## F₆NaRb₂Rh in Fm3̄m
DFT-r2SCAN results
bulk modulus: 49 GPa